Computed values

[PET-OMat-S (machine-learned potential)] Li4Ba2SrCaP4 (space group C2/m), +1.5% uniaxial strain along [100]: energy relative to the unstrained cell = 0.831 meV/atom, uniaxial stress, positive in tension = 0.764 GPa
[PET-MAD-S 1.6 (machine-learned potential)] orthorhombic CaCdCu₄O₆ (space group Pmm2), biaxial ε∥ = -0.5%, (001) plane: energy relative to the unstrained cell = 0.377 meV/atom, mean in-plane stress, positive in tension = -1.005 GPa
[DFT (PBEsol)] tetragonal CuCdGe₂As₄ (space group I4̄), biaxially strained by +2.4% in the (001) plane, cell otherwise fixed: energy relative to the unstrained cell = 11.46 meV/atom, mean in-plane stress, positive in tension = 3.148 GPa
[PET-OMAD-S (machine-learned potential)] hexagonal Sc₂NbB₆ (space group P6/mmm), [112̄0]–[11̄00] shear strain: +3.6%: energy relative to the unstrained cell = 9.177 meV/atom, shear stress = 8.699 GPa
[optPBE-vdW] orthorhombic AlNbO₄ (space group P2₁2₁2), biaxial ε∥ = -0.5%, (100) plane: energy relative to the unstrained cell = 0.633 meV/atom, mean in-plane stress, positive in tension = -1.687 GPa
[DFT (PBEsol)] tetragonal Rb₂CaMgSb₂ (space group P4̄m2), uniaxial strain ε = +0.5% along [001]: energy relative to the unstrained cell = 0.063 meV/atom, uniaxial stress, positive in tension = 0.126 GPa
[MACE-MPA-0 (machine-learned potential)] FeAgO4 (space group I-4), -0.8% biaxial strain in the (100) plane: energy relative to the unstrained cell = 0.470 meV/atom, mean in-plane stress, positive in tension = -0.594 GPa
[MACE-MPA-0 (machine-learned potential)] tetragonal In₂AsP (space group P4/mmm), [001]–[110] shear strain: +1.5%: energy relative to the unstrained cell = 0.382 meV/atom, shear stress = 0.366 GPa
[DFT (r2SCAN)] monoclinic Sr₂TeSeV₄O₁₆ (space group C2/m), +1.5% axial strain along [100] at fixed cross-section: energy relative to the unstrained cell = 0.552 meV/atom, uniaxial stress, positive in tension = 1.150 GPa
[PET-OMat-S (machine-learned potential)] MgZn3STe3 (space group Amm2), +2% uniaxial strain along [100], other dimensions held: energy relative to the unstrained cell = 2.383 meV/atom, uniaxial stress, positive in tension = 1.315 GPa
[MEAM (force field)] B19 TiPt (space group Pmma), +4.5% axial strain along [010] at fixed cross-section: energy relative to the unstrained cell = 21.42 meV/atom, uniaxial stress, positive in tension = 8.963 GPa
[DFT (PBEsol)] rhombohedral Hg₄Se₃Te (space group R3m), biaxial ε∥ = +2%, (0001) plane: energy relative to the unstrained cell = 6.011 meV/atom, mean in-plane stress, positive in tension = 1.582 GPa
[DFT (r2SCAN)] monoclinic Cd₂Sn₂AsSb₃ (space group C2), biaxial ε∥ = -0.75%, (100) plane: energy relative to the unstrained cell = 0.752 meV/atom, mean in-plane stress, positive in tension = -0.427 GPa
[SevenNet-0 (machine-learned potential)] monoclinic Ti₃Co₂NiSi₃ (space group Cm), biaxially strained by +1.5% in the (001) plane, cell otherwise fixed: energy relative to the unstrained cell = 6.927 meV/atom, mean in-plane stress, positive in tension = 4.891 GPa
[r2SCAN+D3(BJ)] rhombohedral SnSc₆Te₁₀ (space group R3̄m), biaxial ε∥ = -1.5%, (0001) plane: energy relative to the unstrained cell = 3.800 meV/atom, mean in-plane stress, positive in tension = -1.370 GPa
[DFT (LDA)] Pb3SSe2 (space group P-3m1), +1.5% biaxial strain in the (0001) plane: energy relative to the unstrained cell = 3.138 meV/atom, mean in-plane stress, positive in tension = 1.263 GPa